First-principles data

According to r2SCAN, O5TiW [I4mm] (at the lattice parameters of HfWO5) (remark: doubtful) has a conduction-band effective mass of 0.44 m0.
At the PBE level, Mg2O6PbZr [Fm-3m] shows a conduction-band effective mass of 0.23 m0.
At the rSCAN level, AsClCuGa [I212121] shows a conduction-band effective mass of 0.12 m0.
At the PBE+D3 level, Janus SSeSn [P3m1] (uniaxial strain ∥ [11-20]: +1.2%) shows a conduction-band effective mass of 0.36 m0.